Q: What does HISS give for Y on Hf's site in HfO2 (space group Pca21) (net spin 2 μB at charge +1 and 1 μB at charge 0) (remark: the same atoms are lower as another defect; the host itself traps this carrier about as well; this method missed its lab check)?
A: The transition level above valence band (+1/0) is 0.92 eV and the transition level below conduction band (+1/0) is 6.05 eV.

Q: What does DFT (r2SCAN) give for a Si–B defect pair (SiC–BC) in cubic diamond (C) (most stable geometry for each charge state) (remark: the pair may not be bound)?
A: The transition level above valence band (0/-1) is 1.09 eV, the pressure coefficient of the transition level's height above the valence band (0/-1) is 2 meV/GPa and the pressure coefficient of the transition level's depth below the conduction band (0/-1) is 3 meV/GPa.

Q: What does dielectric-dependent range-separated hybrid r2SCAN give for an adatom of Ge on free-standing monolayer GeS (puckered) (remark: an unsure charge correction; such values missed their lab check)?
A: The transition level above valence band (0/-1) is 2.70 eV, the transition level below conduction band (0/-1) is 0.76 eV, the transition level relative to the vacuum level (0/-1) is -3.44 eV, the transition level above valence band (-1/-2) is 3.06 eV, the transition level below conduction band (-1/-2) is 0.40 eV and the transition level relative to the vacuum level (-1/-2) is -3.09 eV.

Q: What does hybrid DFT (HSE06) give for Li on the Al site (LiAl) in wurtzite AlN (remark: a charge may not be stable; the host's gap may be too narrow)?
A: The transition level above valence band (+4/0) is 0.24 eV and the transition level below conduction band (+4/0) is 5.36 eV.

Task: estimate the dielectric-dependent range-separated hybrid r2SCAN result for Pt substituting for S in free-standing monolayer 2H-MoS2 (remark: such values missed their lab check).
Answer: transition level above valence band (0/-1) 2.51 eV, transition level below conduction band (0/-1) 0.24 eV and transition level relative to the vacuum level (0/-1) -4.15 eV

Task: estimate the dielectric-dependent range-separated hybrid r2SCAN result for Ni adsorbed on free-standing single-layer GaS (remark: the same atoms are lower as another defect; an unsure charge correction; such values missed their lab check).
Answer: transition level above valence band (-1/-2) 4.06 eV, transition level below conduction band (-1/-2) 0.23 eV and transition level relative to the vacuum level (-1/-2) -3.27 eV

Task: estimate the DFT (r2SCAN) result for a H–Si defect pair (H_{i}–Si_{Al}) in alpha-Al2O3 (space group R-3c) (most stable geometry for each charge state) (remark: the pair may not be bound; not checked against measurements).
Answer: transition level above valence band (+2/0) 4.18 eV, pressure coefficient of the transition level's height above the valence band (+2/0) 15 meV/GPa and pressure coefficient of the transition level's depth below the conduction band (+2/0) 34 meV/GPa

Task: estimate the r2SCAN with HSE06 band edges result for Ir on the Si site (IrSi) in alpha-Si3N4 (space group P31c) (at the 6c position, 4 × N at ⟨d⟩ = 1.74 Å) (remark: spin-orbit coupling matters here, and is left out; less sure for a partly filled d or f shell; a charge may not be stable; the host's gap may be too narrow).
Answer: transition level above valence band (-1/-2) 4.33 eV and transition level below conduction band (-1/-2) 1.80 eV